Task: estimate the DFT (r2SCAN) result for Mg₂IrTcO₆ in No. 1.
Answer: mass per unit volume 6.86 g/cm3, energy relative to the most stable decomposition products 67 meV/atom and cohesive energy of the solid 5.30 eV atom⁻¹

Task: estimate the r²SCAN+rVV10 result for SnO2 in P42/mcm.
Answer: mass per unit volume 5.20 g/cm3, energy relative to the most stable decomposition products 754 meV/atom and cohesive energy of the solid 4.25 eV atom⁻¹
As measured, SnO2 (phase not stated) has a density of 6950 kg/m³ (tetragonal). As measured, SnO2 (rutile, P42/mnm) has a cohesive energy of 330 kcal/mol.

Task: estimate the r²SCAN+rVV10 result for Sn4AsP3 in P-3.
Answer: mass per unit volume 5.13 g/cm3, energy relative to the most stable decomposition products 17 meV/atom, cohesive energy of the solid 3.50 eV atom⁻¹ and density of states at the Fermi energy 0.07 per eV per atom

Task: estimate the DFT (PBEsol) result for TiNb₃C₃ in No. 221.
Answer: mass per unit volume 7.18 g/cm3, energy relative to the most stable decomposition products 164 meV/atom and density of states at the Fermi energy 0.90 per eV per atom

Task: estimate the DFT (r2SCAN) result for AcZn₂ in No. 194.
Answer: mass per unit volume 7.78 g/cm3, energy relative to the most stable decomposition products 7 meV/atom, cohesive energy of the solid 2.48 eV atom⁻¹ and density of states at the Fermi energy 0.68 per eV per atom

Task: estimate the DFT (r2SCAN) result for YBiGaSbO₇ in No. 46.
Answer: mass per unit volume 7.20 g/cm3, energy relative to the most stable decomposition products 5 meV/atom and cohesive energy of the solid 5.09 eV atom⁻¹

Task: estimate the DFT (r2SCAN) result for RuP in No. 2.
Answer: mass per unit volume 8.14 g/cm3, energy relative to the most stable decomposition products -26 meV/atom, cohesive energy of the solid 5.47 eV atom⁻¹ and density of states at the Fermi energy 0.28 per eV per atom
In experiments on RuP (Pnma), the density is 8.194 g/cm³ (x-ray).

Q: What does DFT (r2SCAN) give for Na₂Li₂Zn₁₅ in No. 166?
A: The mass per unit volume is 5.78 g/cm3, the energy relative to the most stable decomposition products is 28 meV/atom, the cohesive energy of the solid is 1.54 eV atom⁻¹ and the density of states at the Fermi energy is 0.25 per eV per atom.

Task: estimate the r²SCAN+rVV10 result for OF in No. 15.
Answer: mass per unit volume 2.23 g/cm3, energy relative to the most stable decomposition products -51 meV/atom and cohesive energy of the solid 1.96 eV atom⁻¹
Experimentally, OF (solid) has a density of 1.912 g/cm³ (108 K, solid state).

Q: What does SCAN give for Ba₄ScCrW₂O₁₂ in No. 166?
A: The mass per unit volume is 7.60 g/cm3 and the density of states at the Fermi energy is 0.18 per eV per atom.

Task: estimate the optB86b-vdW result for Ba₂IrB in No. 63.
Answer: mass per unit volume 5.49 g/cm3, energy relative to the most stable decomposition products 247 meV/atom and density of states at the Fermi energy 0.84 per eV per atom

Task: estimate the DFT (r2SCAN) result for Ti₆Sn₂O in No. 164.
Answer: mass per unit volume 6.19 g/cm3, energy relative to the most stable decomposition products -25 meV/atom, cohesive energy of the solid 5.08 eV atom⁻¹ and density of states at the Fermi energy 0.72 per eV per atom

Task: estimate the DFT (r2SCAN) result for Li₂CoSi₃ in No. 194.
Answer: mass per unit volume 3.34 g/cm3, energy relative to the most stable decomposition products 39 meV/atom, cohesive energy of the solid 3.94 eV atom⁻¹ and density of states at the Fermi energy 0.28 per eV per atom

Q: What does DFT (r2SCAN) give for Al2WCN2 in R3m?
A: The mass per unit volume is 7.28 g/cm3, the energy relative to the most stable decomposition products is 456 meV/atom, the cohesive energy of the solid is 6.08 eV atom⁻¹ and the density of states at the Fermi energy is 0.16 per eV per atom.

Q: What does r²SCAN+rVV10 give for SrCa₂Sn₃N₆ in No. 164?
A: The mass per unit volume is 6.28 g/cm3, the energy relative to the most stable decomposition products is 24 meV/atom and the cohesive energy of the solid is 4.43 eV atom⁻¹.

Q: What does r²SCAN+U give for Ba2VWO6 in Fm-3m?
A: The mass per unit volume is 7.53 g/cm3 and the energy relative to the most stable decomposition products is -13 meV/atom.

Task: estimate the DFT (r2SCAN) result for AgGaAl in No. 216.
Answer: mass per unit volume 6.09 g/cm3, energy relative to the most stable decomposition products 77 meV/atom, cohesive energy of the solid 3.05 eV atom⁻¹ and density of states at the Fermi energy 0.30 per eV per atom

Q: What does DFT (PBEsol) give for KZnGa₃P₄ in No. 156?
A: The mass per unit volume is 3.82 g/cm3 and the energy relative to the most stable decomposition products is 35 meV/atom.

Q: What does r²SCAN+U give for Bi₂MoO₆ in No. 29?
A: The mass per unit volume is 8.08 g/cm3 and the energy relative to the most stable decomposition products is -20 meV/atom.
In the lab, it shows a density of 8.28 g/cm³ (koechlinite, X-ray density).

Q: What does r²SCAN+rVV10 give for InGeAsS in No. 156?
A: The mass per unit volume is 4.84 g/cm3 and the cohesive energy of the solid is 3.56 eV atom⁻¹.

Task: estimate the r²SCAN+U result for BaCo(SO4)2 in C2/m.
Answer: mass per unit volume 3.85 g/cm3 and energy relative to the most stable decomposition products 19 meV/atom

Task: estimate the DFT (r2SCAN) result for BaMo₂O₇ in No. 205.
Answer: mass per unit volume 2.61 g/cm3, energy relative to the most stable decomposition products 76 meV/atom and cohesive energy of the solid 5.73 eV atom⁻¹

Task: estimate the DFT (r2SCAN) result for Ba₂Sr₂Ga₅AlO₁₂Te in No. 5.
Answer: mass per unit volume 4.19 g/cm3, energy relative to the most stable decomposition products 39 meV/atom and cohesive energy of the solid 5.22 eV atom⁻¹

Task: estimate the r²SCAN+rVV10 result for olivine-type Ca₂GeS₄.
Answer: mass per unit volume 2.66 g/cm3, energy relative to the most stable decomposition products -21 meV/atom and cohesive energy of the solid 4.58 eV atom⁻¹
Experiment gives it a density of 2.66 g/cm³ (orthorhombic, calculated from X-ray cell).

Q: What does DFT (PBEsol) give for AlZr₄N₃ in No. 194?
A: The mass per unit volume is 6.47 g/cm3, the energy relative to the most stable decomposition products is 4 meV/atom and the density of states at the Fermi energy is 0.23 per eV per atom.

Q: What does r²SCAN+U give for V2SiO4 in Pnma?
A: The mass per unit volume is 4.16 g/cm3 and the energy relative to the most stable decomposition products is 27 meV/atom.

Task: estimate the r²SCAN+rVV10 result for InTaF₆ in No. 225.
Answer: mass per unit volume 3.38 g/cm3, energy relative to the most stable decomposition products 64 meV/atom and cohesive energy of the solid 5.08 eV atom⁻¹

Task: estimate the DFT (r2SCAN) result for rhombohedral AlF₃.
Answer: mass per unit volume 3.25 g/cm3, energy relative to the most stable decomposition products -3833 meV/atom and cohesive energy of the solid 5.43 eV atom⁻¹
As measured, AlF3 (R-3c) has a density of 3.1 g/cm³ (trigonal) and a cohesive energy of 510 kcal/mol, or 5.53 eV per atom (298 K).

Q: What does r²SCAN+U give for RbCoMn2O6 in P-31m?
A: The mass per unit volume is 4.13 g/cm3 and the energy relative to the most stable decomposition products is -51 meV/atom.

Q: What does r²SCAN+rVV10 give for Cs₄Ta₂S₁₁ in No. 29?
A: The mass per unit volume is 4.10 g/cm3, the energy relative to the most stable decomposition products is 2 meV/atom and the cohesive energy of the solid is 4.30 eV atom⁻¹.

Q: What does DFT (r2SCAN) give for Be₂Al₂CSe₃ in No. 115?
A: The mass per unit volume is 3.98 g/cm3, the energy relative to the most stable decomposition products is 41 meV/atom and the cohesive energy of the solid is 4.46 eV atom⁻¹.

Task: estimate the DFT (r2SCAN) result for ScWMoB₆ in No. 160.
Answer: mass per unit volume 7.72 g/cm3, energy relative to the most stable decomposition products 22 meV/atom, cohesive energy of the solid 6.70 eV atom⁻¹ and density of states at the Fermi energy 0.19 per eV per atom